Simulation summary

[HSE06] GeSb2SeTe3, freestanding sheet, under an in-plane biaxial strain of -2.4%: theoretical minimum direct band gap = 0.833 eV
[HSE06] cubic HLuO2 (space group Pa-3), in the HInO2 lattice: theoretical minimum direct band gap = 6.974 eV
[GGA-PBE] WSe2, sheet: theoretical minimum direct band gap = 1.566 eV
[HSE06@PBE] SnSiO4 (space group Cmmm), +1.5% biaxial strain in the (001) plane: theoretical minimum direct band gap = 3.423 eV
[HSE06@PBE] rhombohedral GaP (space group R-3m), +0.75% isotropic strain within the (0001) plane: theoretical minimum direct band gap = 1.893 eV; vs lab value: unstrained GaP (zincblende, F-43m): smallest direct gap 2.78 eV (300 K, at zone centre)
[HSE06@PBE] rhombohedral RbLiTa2O6 (space group R3), in the KLiTa2O6 lattice: theoretical minimum direct band gap = 4.409 eV
[HSE06@PBE] trigonal GaAl2PAs2 (space group P3m1), under 0.5 GPa pressure: theoretical minimum direct band gap = 2.248 eV
[HSE06] hexagonal PbZnSe2 (space group P-6m2): theoretical minimum direct band gap = 0.775 eV
[WC] orthorhombic Pb2TiSnO6 (space group Pmm2): theoretical minimum direct band gap = 2.197 eV
[revPBE+D3(BJ)] Zn3SSeTe (space group Cm), -2.4% uniaxial strain along [010]: theoretical minimum direct band gap = 1.212 eV
[GGA-PBEsol] orthorhombic BaPbTi2O6 (space group Amm2), +0.75% isotropic strain within the (001) plane: theoretical minimum direct band gap = 2.439 eV
[PBE0@PBE] high-temperature Ru2Ge3: theoretical minimum direct band gap = 1.426 eV; vs lab value: band gap 0.34 eV (tetragonal high-temperature phase, high-temperature phase, gap derived from resistivity, resistivity vs temperature)
[GGA-PBE] zincblende AlAs, -3% isotropic strain within the (001) plane: theoretical minimum direct band gap = 1.893 eV; vs lab value: unstrained AlAs (F-43m): smallest direct gap 3.1 eV
[revPBE] monoclinic Hf2SnPtS8 (space group P2/m), under uniaxial strain of -1.6% in the [100] direction: theoretical minimum direct band gap = 0.744 eV
[rev-vdW-DF2] perovskite-type RbNbO3 (space group Amm2): theoretical minimum direct band gap = 3.089 eV
[GW (G0W0 from PBE)] rhombohedral MgBi2TiS6 (space group R3): theoretical minimum direct band gap = 1.890 eV